DFT results

MoAs2Te2 (space group P3m1); r2SCAN meta-GGA; electronic permittivity by r2SCAN: 13.68
TaRbN2 (space group Pna21, orthorhombic); r2SCAN meta-GGA; electronic permittivity by r2SCAN: 5.27
elpasolite LuLiCs2Cl6; r2SCAN meta-GGA; electronic permittivity by r2SCAN: 2.89
Ga3Tl2Li3K4F18 (space group Immm, orthorhombic); r2SCAN meta-GGA; electronic permittivity by r2SCAN: 2.40
WTeS (space group Cmc21, orthorhombic); r2SCAN meta-GGA; electronic permittivity by r2SCAN: 13.10
Zn16Mg2P6Se9 (space group F222, orthorhombic); r2SCAN meta-GGA; electronic permittivity by r2SCAN: 8.05
WCuCsTe4 (space group I-4, tetragonal); r2SCAN meta-GGA; electronic permittivity by r2SCAN: 7.70
MgCaRb2F6 (space group P4/mbm, tetragonal); r2SCAN meta-GGA; electronic permittivity by r2SCAN: 2.12
GaCuSiTe4 (space group I-4, tetragonal); r2SCAN meta-GGA; electronic permittivity by r2SCAN: 10.74
Lu2Si2O7 (space group C2/m); r2SCAN meta-GGA; electronic permittivity by r2SCAN: 3.10
α-MgSO4; r2SCAN meta-GGA; electronic permittivity by r2SCAN: 2.51
BiGa2AsO6 (space group R3); r2SCAN meta-GGA; electronic permittivity by r2SCAN: 3.94
Ca3Ba3Li8Si4N12 (space group C2, monoclinic); r2SCAN meta-GGA; electronic permittivity by r2SCAN: 4.99
LiTlCu2Cd2In2S8 (space group Pmm2); r2SCAN meta-GGA; electronic permittivity by r2SCAN: 8.88
GeSi9 (space group R3m, rhombohedral); r2SCAN meta-GGA; electronic permittivity by r2SCAN: 11.83
GaInZnO4 (space group R3m, rhombohedral); r2SCAN meta-GGA; electronic permittivity by r2SCAN: 4.08 [measured: GaInZnO4 (phase not stated): electronic permittivity 3.6]
Pt2SiP6 (space group P21/c, monoclinic); r2SCAN meta-GGA; electronic permittivity by r2SCAN: 18.75
InAlTeO6 (space group P-31c); r2SCAN meta-GGA; electronic permittivity by r2SCAN: 3.74
MgCd4Te5 (space group I-4m2); r2SCAN meta-GGA; electronic permittivity by r2SCAN: 6.86
Zn5Mg7O12 (space group P4/mmm, tetragonal); r2SCAN meta-GGA; electronic permittivity by r2SCAN: 3.70
HgCd6Te7 (space group R3); r2SCAN meta-GGA; electronic permittivity by r2SCAN: 8.13
TlSbSi2S6 (space group C2/c); r2SCAN meta-GGA; electronic permittivity by r2SCAN: 4.95
Sc2AuAgO4 (space group P2/m, monoclinic); r2SCAN meta-GGA; electronic permittivity by r2SCAN: 5.91
SeO2 (space group I4/m, tetragonal); r2SCAN meta-GGA; electronic permittivity by r2SCAN: 2.04
Rb2TiO3 (space group Cmcm); r2SCAN meta-GGA; electronic permittivity by r2SCAN: 2.77
Cd2GeAs4 (space group Pnma, orthorhombic); r2SCAN meta-GGA; electronic permittivity by r2SCAN: 13.88
ScSiSe3 (space group R-3, rhombohedral); r2SCAN meta-GGA; electronic permittivity by r2SCAN: 7.18
ScSeBr (space group Pmmn, orthorhombic); r2SCAN meta-GGA; electronic permittivity by r2SCAN: 5.80
Mo2W8V2O35 (space group C2, monoclinic); r2SCAN meta-GGA; electronic permittivity by r2SCAN: 5.44
Zn3K2H8 (space group Pc, monoclinic); r2SCAN meta-GGA; electronic permittivity by r2SCAN: 3.20
Hf4Lu2BaS12 (space group C2/m, monoclinic); r2SCAN meta-GGA; electronic permittivity by r2SCAN: 5.38
TiPbI6 (space group P-3m1, trigonal); r2SCAN meta-GGA; electronic permittivity by r2SCAN: 4.44